Computed values

When PaMnFeP2 (space group #119) is calculated with r2SCAN, the CIELAB lightness is 79, the a* coordinate in CIELAB color space is 0.00, the b* is 0.00 and the colour coordinate C* (CIELAB) is 0.00.